Calculated properties

[WC] galena (PbS) (Fm-3m), (001) surface, 14.8 Å film (remark: doubtful: it includes the strain energy of another functional's geometry): surface energy γ = 0.26 J/m^2
[r²SCAN] rhombohedral alumina (Al2O3) (R3m), (11-20) face, 9.1 Å thick layer: E_vac − E_VBM = 6.96 eV
[PBE] Fe4Co, slab cut parallel to the (100) plane, parent-cubic {211} orientation, with a thickness of about 11 Å: DOS near E_F (about ±0.2 eV) = 0.689 states/eV per atom, spin polarisation of the electronic states near the Fermi level = -19.97 %, maximum local spin moment = 2.787 Bohr magnetons
[HSE06@PBE] (11-20) trigonal ordered Cd0.5Zn0.5S surface (P3m1), 8.0 Å thick layer: E_vac − E_VBM = 6.88 eV
[WC] HfO2 (P42/nmc), neutral O vacancy, under +3% of biaxial strain in the (001) plane, 24-atom cell, O-rich (remark: doubtful: it includes the strain energy of another functional's geometry): energy of formation = 6.65 eV
[PET-OMAD-S (machine-learned potential)] tetragonal ordered Hf0.5Zr0.5N (P4/mmm): G_Hill = 145.6 GPa, Young's modulus E in the Hill approximation = 366.9 GPa, formation energy referenced to the Fm-3m phases of HfN and ZrN = -0.835 meV per atom, Poisson's ratio (Voigt–Reuss–Hill average) = 0.260, longitudinal sound velocity v_l (polycrystalline) = 6.483 km/s, aggregate shear-wave velocity V_S = 3.691 km/s
[PET-OMAD-S (machine-learned potential)] (010) monoclinic CuGaSSe surface (Cc), 7.8 Å thick layer: surface energy γ = 0.42 J/m^2
[PBE+D3(BJ)] monoclinic Bi4InSbTe9 (Cm), nanosheet, 2-layer-thick film (remark: doubtful): E_vac − E_VBM = 5.08 eV
[rev-vdW-DF2] trigonal ordered Zr0.5Ti0.5S1.5Se0.5 (P3m1), Se-site Cl, 1 out of 4 (remark: doubtful): energy of substitution = -0.95 eV
[r²SCAN] rhombohedral ordered AlP0.5Sb0.5 (R3m), neutral missing Al atom (next to 1 P and 3 Sb), 28-atom supercell, referenced to the pure elements (remark: doubtful: it includes the strain energy of another functional's geometry): energy of formation = 2.54 eV
[PET-OMAD-S (machine-learned potential)] monoclinic ordered W0.5Mo0.5Se0.25Te1.75 (Pm), neutral missing Te atom (site 5 of 7), 24-atom supercell, referenced to the pure elements (remark: doubtful: it includes the strain energy of another functional's geometry): energy of formation = 2.59 eV
[PBE+D3(BJ)] Ag3Au, slab cut parallel to the (111) plane, thickness ≈ 7 Å, Mg substituted for the outermost Ag: calculated VBM–CBM gap = 0.00 eV